First-principles data

Within transition-state theory on r2SCAN+rVV10 (no better than guessing on published processes), the initial uptake of MoO2Cl2 after the inhibitor bis(dimethylamino)dimethylsilane (100 Pa; a layer with a one-molecule gap in each cell wherever it stays) on bare Mo(110) vs. AlN(0001) with every outermost Al atom capped, NH2:NH3 = 3:1 (under 10 Pa of precursor) (remark: this method missed its lab check on sticking probabilities; first steps on ideal surfaces, not a film's selectivity; the limits are for a further step that takes 1 s or no time; this approach missed its lab check on selectivity; uptake on AlN is rough; uptake on Mo(110) is rough) is found to have a lower bound on log10 of the ratio of uptake rates, Mo(110) to AlN, at 250 °C of 2.1, a lower bound on log10 of the ratio of uptake rates, Mo(110) to AlN, at 400 °C of 2.9, a lower bound on log10 of the ratio of uptake rates, Mo(110) to AlN, at 550 °C of 3.4, a log10(uptake rate on Mo(110) / uptake rate on AlN) at 250 °C, upper limit of 5.4, a log10(uptake rate on Mo(110) / uptake rate on AlN) at 400 °C, upper limit of 5.5 and a log10(uptake rate on Mo(110) / uptake rate on AlN) at 550 °C, upper limit of 5.5.